Calculated properties

Zr2TiPt (space group P4/mmm) by PET-OMAD-S (machine-learned potential) => elastic constant C44 62.12 GPa, Poisson's ratio from the Hill-averaged bulk and shear moduli 0.357, longitudinal sound velocity vl (polycrystalline) 4.290 km s⁻¹, transverse wave speed cT in a polycrystalline solid 2.025 km s⁻¹, elastic Debye temperature θD 256.0 K
Cd5HgS4Te2 (space group P3m1) by PET-OMat-S (machine-learned potential) => elastic constant C44 14.01 GPa, Poisson's ratio from the Hill-averaged bulk and shear moduli 0.341, longitudinal sound velocity vl (polycrystalline) 3.459 km s⁻¹, transverse wave speed cT in a polycrystalline solid 1.698 km s⁻¹, elastic Debye temperature θD 183.8 K
tetragonal Ti₅Cu₃ (space group P4̄m2) by PET-OMat-S (machine-learned potential) => elastic constant C44 45.06 GPa, Poisson's ratio from the Hill-averaged bulk and shear moduli 0.290, longitudinal sound velocity vl (polycrystalline) 5.736 km s⁻¹, transverse wave speed cT in a polycrystalline solid 3.121 km s⁻¹, elastic Debye temperature θD 421.5 K
Na4BaP2 (space group R-3m) by PET-MAD-S 1.6 (machine-learned potential) => elastic constant C44 17.19 GPa, Poisson's ratio from the Hill-averaged bulk and shear moduli 0.227, longitudinal sound velocity vl (polycrystalline) 4.631 km s⁻¹, transverse wave speed cT in a polycrystalline solid 2.753 km s⁻¹, elastic Debye temperature θD 309.4 K
tetragonal TiInSb (space group P4/nmm) by PET-OMat-S (machine-learned potential) => elastic constant C44 24.55 GPa, Poisson's ratio from the Hill-averaged bulk and shear moduli 0.376, longitudinal sound velocity vl (polycrystalline) 3.815 km s⁻¹, transverse wave speed cT in a polycrystalline solid 1.700 km s⁻¹, elastic Debye temperature θD 203.3 K
rhombohedral ordered Cd₀.₆Mg₀.₄S₀.₈Te₀.₂ (space group R3m) by PET-MAD-S 1.6 (machine-learned potential) => elastic constant C44 14.86 GPa, Poisson's ratio from the Hill-averaged bulk and shear moduli 0.357, longitudinal sound velocity vl (polycrystalline) 4.318 km s⁻¹, transverse wave speed cT in a polycrystalline solid 2.034 km s⁻¹, elastic Debye temperature θD 229.6 K
trigonal ordered AlTlS₀.₅Se₁.₅ (space group P3m1) by PET-OMAD-S (machine-learned potential) => elastic constant C44 25.06 GPa, Poisson's ratio from the Hill-averaged bulk and shear moduli 0.289, longitudinal sound velocity vl (polycrystalline) 3.660 km s⁻¹, transverse wave speed cT in a polycrystalline solid 1.994 km s⁻¹, elastic Debye temperature θD 235.3 K
trigonal SnMo₃S₅Te₃ (space group P3m1) by rVV10 => elastic constant C44 8.30 GPa, Poisson's ratio from the Hill-averaged bulk and shear moduli 0.276